Crystal; Symmetry; Case; Method; Remark; Result
Be₂Cu₂GeO₅; R3̄m, rhombohedral; -; r2SCAN; the magnetic order is undecided; total magnetic moment per atom 0.1 Bohr magnetons per atom
Ta₂₀B₁₃; I4/mcm, tetragonal; non-spin-polarized; r2SCAN; -; E_form -0.7 eV per atom
NbAg₂O₃; R3̄, rhombohedral; -; r²SCAN+rVV10; -; "calculated density 6.85 g/cm3; energy relative to competing phases 22 meV atom⁻¹; cohesive energy per atom 5.35 eV per atom; N(EF) 0.04 per eV per atom"
TlYbZnCl7; P-1; -; r2SCAN; -; "calculated density 3.98 g/cm3; energy relative to competing phases 22 meV atom⁻¹; cohesive energy per atom 3.10 eV per atom"
AgAlF5; C2/c; (10-1) surface; r2SCAN; -; surface energy γ 0.5 J m⁻²
Al₄CrV; P6₄22, hexagonal; non-spin-polarized; r2SCAN; -; volume per atom 14 Å3/atom
Th₄Sr₂H₁₃; Pmmm, orthorhombic; -; derived from the RPA on the volume (on r²SCAN's orbitals); -; density calculated in the random-phase approximation 7.47 g/cm3
Cu₃K₂O₄; C2/m, monoclinic; -; r²SCAN+U; -; calculated density 4.86 g/cm3
Pd₃IrMn₄; I4mm, tetragonal; -; r2SCAN; -; total magnetic moment per atom 0.0 Bohr magnetons per atom
VAs; P6₃/mmc, hexagonal; -; r²SCAN+rVV10; -; E_form -0.7 eV per atom
Ge₂SiO₆; P4₂/mnm, tetragonal; -; G₀W₀@r²SCAN (with r²SCAN's spin-orbit coupling added); -; "smallest direct bandgap in single-shot GW (G₀W₀) with spin–orbit effects 5.67 eV; calculated offset of the smallest direct gap above the band gap in G0W0 with SOC 0.00 eV"
Bi₅Sn₃Tb; P3m1, trigonal; -; r²SCAN+rVV10; -; "calculated density 8.91 g/cm3; energy relative to competing phases 113 meV atom⁻¹; N(EF) 0.07 per eV per atom"